At the HSE06 level, TiZnAl (P63/mmc) (+2% uniaxial strain along [1-100]) shows a strain energy per atom of 3.841 meV per atom and a uniaxial stress σ (positive in tension) of 3.917 GPa.

According to PET-MAD-S 1.6 (machine-learned potential), Sn₃Mg₂Se₂Te₃ (Immm) (-1.5% biaxial strain parallel to (001)) has a strain energy per atom of 3.563 meV per atom and a mean in-plane normal stress in the tension-positive convention of -1.394 GPa.

At the EAM (force field) level, Co₃Ag₄Cu (P2/m) (+0.5% biaxial strain parallel to (001)) shows a strain energy per atom of 0.544 meV per atom and a mean in-plane normal stress in the tension-positive convention of 1.195 GPa.

According to r²SCAN, Ba3HfTi2O9 (Amm2) (-1.5% biaxial strain in the (010) plane) (remark: doubtful) has a strain energy per atom of 7.002 meV per atom.

At the CHGNet 0.3.0 (machine-learned potential) level, B20 MnSi (-0.5% biaxial strain parallel to (110)) shows a strain energy per atom of 0.345 meV per atom and a mean in-plane normal stress in the tension-positive convention of -0.792 GPa.

According to PBEsol, K₂SiAsP (Ima2) (-2.4% uniaxial strain parallel to [001]) has a strain energy per atom of 1.721 meV per atom and a uniaxial stress σ (positive in tension) of -0.830 GPa.

At the PET-OMat-S (machine-learned potential) level, hexagonal Y₂O₃ (P3̄m1) (-3.6% uniaxial strain parallel to [11̄00]) shows a strain energy per atom of 4.504 meV per atom and a uniaxial stress σ (positive in tension) of -3.264 GPa.

At the LDA level, B1 BaS (biaxially strained by +2.4% in the (111) plane, cell otherwise fixed) shows a strain energy per atom of 11.09 meV per atom and a mean in-plane normal stress in the tension-positive convention of 2.478 GPa.

According to PET-OMAD-S (machine-learned potential), Cd₂Al₂SiGeO₈F₂ (C2) (uniaxial [010] strain of -2.4%, laterally clamped) has a strain energy per atom of 5.981 meV per atom and a uniaxial stress σ (positive in tension) of -7.399 GPa.

According to SG4, AgSbSe (Pnma) (+0.8% uniaxial strain parallel to [001]) has a strain energy per atom of 0.131 meV per atom and a uniaxial stress σ (positive in tension) of 0.183 GPa.

At the PET-MAD-S 1.6 (machine-learned potential) level, SiO₂ (P2₁) (under +4.5% shear between [100] and [010]) shows a strain energy per atom of 2.550 meV per atom and a shear stress component of 1.203 GPa.

According to HSE03, NbP₂ (C2/m) (+1% biaxial strain parallel to (001)) (remark: doubtful: the cell isn't fully relaxed) has a strain energy per atom of 3.587 meV per atom and a mean in-plane normal stress in the tension-positive convention of 3.654 GPa.